derived from AMSET without the carriers' screening of phonons (r2SCAN's bands fitted to HSE06's, with spin-orbit coupling), and from the phonons' Boltzmann equation (r2SCAN) predicts that Mg2Te3O8 (space group C2/c) has a maximum n-type thermoelectric figure of merit at 900 K (κ_L scaled from 300 K) of 0.153.

derived from AMSET without the carriers' screening of phonons (r2SCAN's bands fitted to HSE06's, with spin-orbit coupling), and from the phonons' Boltzmann equation (r2SCAN+rVV10) gives CdMg3O4 (space group Pmn2_1) a maximum n-type thermoelectric figure of merit at 900 K (κ_L scaled from 300 K) of 0.0355.